Computed values

Calculations on polar orthorhombic (Pca21) HfO2 with Y on 6.25% of the cation sites and compensating vacancies on 1.56% of the O sites (stress-free, one quasi-random Hf30Y2O63 cell) with GGA-PBEsol (remark: not checked against measurements) yield an arithmetic mean of the Voigt and Reuss bulk moduli of 213 GPa and a Hill-averaged shear modulus of 104 GPa.

Calculations on polar orthorhombic (Pca21) Hf0.5Zr0.5O2 with Al on 12.5% of the cation sites, Si on 6.25% of the cation sites and compensating vacancies on 3.12% of the O sites (stress-free, one quasi-random Hf13Zr13Al4Si2O62 cell) with r²SCAN (remark: not checked against measurements; the polar phase is strongly distorted; uncertain, as one strain is very soft) yield an arithmetic mean of the Voigt and Reuss bulk moduli of 158 GPa and a Hill-averaged shear modulus of 53 GPa.

Calculations on monoclinic (P21/c) ZrO2 with uncompensated vacancies on 6.25% of the O sites (stress-free, Zr32O60 cell) with r2SCAN+rVV10 (remark: not checked against measurements) yield an arithmetic mean of the Voigt and Reuss bulk moduli of 154 GPa and a Hill-averaged shear modulus of 87 GPa.

Calculations on Pca2₁ HfO₂ with 6.25% Dy on cation sites, compensated by vacancies on 1.56% of O sites (stress-free, one quasi-random Hf30Dy2O63 cell) with r²SCAN (remark: not checked against measurements) yield an arithmetic mean of the Voigt and Reuss bulk moduli of 212 GPa and a Hill-averaged shear modulus of 107 GPa.

Calculations on polar orthorhombic (Pca2_1) ZrO₂, Y on 6.25% of cation sites, Gd on 6.25% of cation sites, compensating O vacancies on 3.12% of O sites (stress-free, one quasi-random Zr28Y2Gd2O62 cell) with r²SCAN (remark: not checked against measurements; a more distorted form of the stress-free polar phase is lower) yield an arithmetic mean of the Voigt and Reuss bulk moduli of 200 GPa and a Hill-averaged shear modulus of 88 GPa.

With r2SCAN+rVV10, we obtain for polar orthorhombic (Pca21) ZrO2 with In on 12.5% of the cation sites and compensating vacancies on 3.12% of the O sites (stress-free, one quasi-random Zr28In4O62 cell) (remark: not checked against measurements) an arithmetic mean of the Voigt and Reuss bulk moduli of 196 GPa and a Hill-averaged shear modulus of 90 GPa.

With r2SCAN+rVV10, we obtain for monoclinic HfO₂ (P21/c) alloyed with Mg and Ta at 6.25% and 12.5% of the metal sites, respectively (stress-free, one quasi-random Hf26Ta4Mg2O64 cell) (remark: not checked against measurements) an arithmetic mean of the Voigt and Reuss bulk moduli of 187 GPa and a Hill-averaged shear modulus of 100 GPa.

With r2SCAN+rVV10, we obtain for monoclinic HfO₂, space group P21/c, with Si substituted on 18.8% of the cation sublattice (stress-free, one quasi-random Hf26Si6O64 cell) (remark: not checked against measurements; the monoclinic phase is strongly distorted) an arithmetic mean of the Voigt and Reuss bulk moduli of 206 GPa and a Hill-averaged shear modulus of 83 GPa.

With GGA-PBEsol, we obtain for polar orthorhombic (Pca2_1) HfO₂, Al on 12.5% of cation sites, Ce on 6.25% of cation sites, compensating O vacancies on 3.12% of O sites (stress-free, one quasi-random Hf26Al4Ce2O62 cell) (remark: not checked against measurements; uncertain, as one strain is very soft) an arithmetic mean of the Voigt and Reuss bulk moduli of 183 GPa and a Hill-averaged shear modulus of 68 GPa.

Calculations on Ga/Ta co-substituted Pca2₁ Hf₀.₅Zr₀.₅O₂ (Ga on 3.12% of cation sites, Ta on 3.12% of cation sites) (stress-free, one quasi-random Hf15Zr15GaTaO64 cell) with HSE (remark: not checked against measurements) yield an arithmetic mean of the Voigt and Reuss bulk moduli of 202 GPa and a Hill-averaged shear modulus of 108 GPa.

Calculations on tetragonal (P42/nmc) ZrO2 with Al on 12.5% of the cation sites, Si on 6.25% of the cation sites and compensating vacancies on 3.12% of the O sites (stress-free, one quasi-random Zr26Al4Si2O62 cell) with r2SCAN+rVV10 (remark: not checked against measurements) yield an arithmetic mean of the Voigt and Reuss bulk moduli of 192 GPa and a Hill-averaged shear modulus of 59 GPa.

Calculations on Pca2₁ ZrO₂ with 18.8% Al on cation sites, compensated by vacancies on 4.69% of O sites (stress-free, one quasi-random Zr26Al6O61 cell) with LDA (remark: not checked against measurements; the polar phase is strongly distorted) yield an arithmetic mean of the Voigt and Reuss bulk moduli of 193 GPa and a Hill-averaged shear modulus of 72 GPa.

With r²SCAN, we obtain for Ga/Ta co-substituted Pca2₁ ZrO₂ (Ga on 3.12% of cation sites, Ta on 3.12% of cation sites) (stress-free, one quasi-random Zr30GaTaO64 cell) (remark: not checked against measurements) an arithmetic mean of the Voigt and Reuss bulk moduli of 194 GPa and a Hill-averaged shear modulus of 101 GPa.

Calculations on Hf₀.₅Zr₀.₅O₂, tetragonal, S.G. P42/nmc, cation sites 6.25% Sc and 6.25% Ta (stress-free, one quasi-random Hf14Zr14Sc2Ta2O64 cell) with r2SCAN+rVV10 (remark: not checked against measurements) yield an arithmetic mean of the Voigt and Reuss bulk moduli of 196 GPa and a Hill-averaged shear modulus of 60 GPa.

Calculations on orthorhombic (oIII, Pca2_1) HfO₂ with 3.12% of its oxygen sites left vacant without charge compensation (stress-free, Hf32O62 cell) with r²SCAN (remark: not checked against measurements) yield an arithmetic mean of the Voigt and Reuss bulk moduli of 215 GPa and a Hill-averaged shear modulus of 116 GPa.

With HSE, we obtain for polar orthorhombic (Pca2_1) ZrO₂, Al on 3.12% of cation sites, Ga on 3.12% of cation sites, compensating O vacancies on 1.56% of O sites (stress-free, one quasi-random Zr30AlGaO63 cell) (remark: not checked against measurements) an arithmetic mean of the Voigt and Reuss bulk moduli of 192 GPa and a Hill-averaged shear modulus of 86 GPa.

With LDA, we obtain for polar orthorhombic (Pca21) HfO2 with N on 1.56% of the anion sites and F on 1.56% of the anion sites (stress-free, Hf32O62NF cell) (remark: not checked against measurements) an arithmetic mean of the Voigt and Reuss bulk moduli of 240 GPa and a Hill-averaged shear modulus of 119 GPa.

With r2SCAN+rVV10, we obtain for polar orthorhombic (Pca2_1) ZrO₂, Gd on 6.25% of cation sites, Ga on 6.25% of cation sites, compensating O vacancies on 3.12% of O sites (stress-free, one quasi-random Zr28Gd2Ga2O62 cell) (remark: not checked against measurements; uncertain, as one strain is very soft) an arithmetic mean of the Voigt and Reuss bulk moduli of 169 GPa and a Hill-averaged shear modulus of 65 GPa.

With GGA-PBEsol, we obtain for In/Ta co-substituted Pca2₁ ZrO₂ (In on 6.25% of cation sites, Ta on 6.25% of cation sites) (stress-free, one quasi-random Zr28In2Ta2O64 cell) (remark: not checked against measurements) an arithmetic mean of the Voigt and Reuss bulk moduli of 200 GPa and a Hill-averaged shear modulus of 100 GPa.

With r2SCAN+rVV10, we obtain for polar orthorhombic (Pca2_1) ZrO₂, Si on 3.12% of cation sites, uncompensated O vacancies on 1.56% of O sites (stress-free, one quasi-random Zr31SiO63 cell) (remark: not checked against measurements) an arithmetic mean of the Voigt and Reuss bulk moduli of 197 GPa and a Hill-averaged shear modulus of 99 GPa.

With r²SCAN, we obtain for Pca2₁ Hf₀.₅Zr₀.₅O₂ with 6.25% Cr on cation sites, compensated by vacancies on 1.56% of O sites (stress-free, one quasi-random Hf15Zr15Cr2O63 cell) (remark: not checked against measurements) an arithmetic mean of the Voigt and Reuss bulk moduli of 199 GPa and a Hill-averaged shear modulus of 102 GPa.

Calculations on polar orthorhombic (Pca2_1) ZrO₂, Ge on 6.25% of cation sites, uncompensated O vacancies on 1.56% of O sites (stress-free, one quasi-random Zr30Ge2O63 cell) with r2SCAN+rVV10 (remark: not checked against measurements) yield an arithmetic mean of the Voigt and Reuss bulk moduli of 190 GPa and a Hill-averaged shear modulus of 95 GPa.

Calculations on Lu/Ta co-substituted Pca2₁ Hf₀.₅Zr₀.₅O₂ (Lu on 12.5% of cation sites, Ta on 12.5% of cation sites) (stress-free, one quasi-random Hf12Zr12Lu4Ta4O64 cell) with HSE (remark: not checked against measurements) yield an arithmetic mean of the Voigt and Reuss bulk moduli of 198 GPa and a Hill-averaged shear modulus of 107 GPa.

Calculations on La/Ta co-substituted Pca2₁ ZrO₂ (La on 3.12% of cation sites, Ta on 3.12% of cation sites) (stress-free, one quasi-random Zr30LaTaO64 cell) with HSE (remark: not checked against measurements) yield an arithmetic mean of the Voigt and Reuss bulk moduli of 199 GPa and a Hill-averaged shear modulus of 104 GPa.